DFT (PBEsol) predicts that a Sb-for-Si substitution (site 1 of 4) in TaSi4C5 (P3m1) (substitution level 1/16) (remark: doubtful: the average over energy may be far from the value at the Fermi level itself, and can even change the other way) has a mean density of states in a window of roughly ±0.4 eV centred on E_F of 0.216 states/eV per atom.
vdW-DF-C09 gives a neutral Si vacancy (site 1 of 5) in SnSi5 (P-3m1) (36-atom cell) a mean density of states in a window of roughly ±0.4 eV centred on E_F of 0.155 states/eV per atom.
DFT-LDA gives a Sn-for-In substitution (next to 1 S and 3 Te) in In2Te2S (Cm) (substitution level 1/12) a mean density of states in a window of roughly ±0.4 eV centred on E_F of 0.221 states/eV per atom.
r2SCAN meta-GGA predicts that Rh3Pt5 (I4/mmm) (remark: doubtful: the average over energy may be far from the value at the Fermi level itself, and can even change the other way) has a mean density of states in a window of roughly ±0.4 eV centred on E_F of 1.539 states/eV per atom.